First-principles data

AlGa3Zr3, (100)-oriented slab, ~10 Å thick, indexed on the ordered crystal's axes, outermost Al replaced by Ge by LDA -> electronic density of states near the Fermi level (within about 0.2 eV) 0.436 states/eV per atom
orthorhombic manganese ditelluride in Cmcm, no. 63, neutral V_Mn, periodic cell with 24 atoms by HSE03 -> total spin magnetic moment of the cell 3.71 Bohr magnetons, highest spin moment of any atom 4.097 Bohr magnetons
trigonal CrMoW in P3m1, no. 156, neutral V_W (14-fold site), pure-element reservoirs, 36-atom supercell by r2SCAN+rVV10 (remark: doubtful: it includes the strain energy of another functional's geometry) -> formation enthalpy 4.01 eV
tetragonal WMoSr2O8 in I-4m2, no. 119 by r2SCAN -> ΔE_mix vs. I41/amd SrWO4 and I41/amd SrMoO4 0.053 meV per atom
monoclinic ZnNiLa2O6 in C2/m, no. 12, neutral H_i, pure-element reservoirs, 40-atom supercell by vdW-DF-C09 (remark: doubtful: it includes the strain energy of another functional's geometry) -> formation enthalpy 0.33 eV
BaSr2Sc2O6 in I4/mmm by r2SCAN -> electron band mass 1.06 m_e
rhombohedral ZnRh4Zr2Sc in R-3m, no. 166, (11-20) slab, film thickness 9.0 Å by HSE06 (remark: doubtful: it includes the strain energy of another functional's geometry) -> surface energy γ 1.76 J/m^2
rhombohedral TaZr3Y3N8 in R-3m, no. 166 by HISS -> electronic density of states near the Fermi level (within about 0.4 eV) 0.156 states/eV per atom